With PBEsol on HSE06 geometries, we obtain for the W_{Hf}-Si_{Hf} complex in ZrHfO₄ in Pc (polar orthorhombic phase, Hf and Zr in alternate (001) planes, charge -1, spin 3/2, about C1 symmetry, nucleus: Zr with 7 O at 2.06 to 2.30 Å, 3.34 Å from the atom with the most spin) (remark: not checked against measurements) an e²qQ/h (⁹¹Zr) of 28.1 MHz.

Calculations on the Ge_{Zr}-Ge_{Zr} complex in monoclinic ZrO₂ in P2₁/c (charge +1, spin 1/2, about Ci symmetry, nucleus: Zr with 7 O at 2.03 to 2.44 Å, 3.92 Å from the atom with the most spin, mean of 2 alike) with r²SCAN on HSE06 geometries yield an e²qQ/h (⁹¹Zr) of -38.5 MHz and a local spin population from Voronoi analysis of 0.000 electrons.